DFT results

CoFeAs (P4/nmm) / GGA-PBEsol (remark: without LO-TO splitting) / highest zone-center phonon: 347 cm-1
Ni2IrPtCu2Al2 (P-4m2) / PET-OMat-S (machine-learned potential) (remark: without LO-TO splitting) / highest zone-center phonon: 305 cm-1